Q: What does r2SCAN+rVV10 give for the previously adsorbate-free (10-10) face of GaN loaded with 1.0 HCl per square nanometer (0.99 nm² surface cell) (remark: from a provisional projection)?
A: The ICOHP(Cl-Ga), mean for added Cl bonded to 1 Ga is -6.99 eV and the mean Cl-Ga bond order (ICOBI) for added Cl bonded to 1 Ga is 0.87.

Task: estimate the r2SCAN+rVV10 result for Cl adsorbed on clean GaAs(110), coverage 13.3 nm⁻² (1.35 nm² surface cell) (remark: a rebuilt layer, which a real surface needn't reach; from a provisional projection).
Answer: ICOHP(Cl-Ga), mean for added Cl bonded to 1 Ga -6.77 eV and mean Cl-Ga bond order (ICOBI) for added Cl bonded to 1 Ga 0.91